First-principles data

Pb2SnTiO6 (space group R3m, No. 160), Sn_Pb^0 center (site 1 of 2), cell size N_atoms = 30 by rVV10 => calculated width of the largest electronic gap close to EF 2.217 eV, calculated energy gap between occupied and unoccupied states 2.217 eV
GeSb2Se4 (space group R3m) by DFT-LDA => calculated width of the largest electronic gap close to EF 0.259 eV, calculated energy gap between occupied and unoccupied states 0.259 eV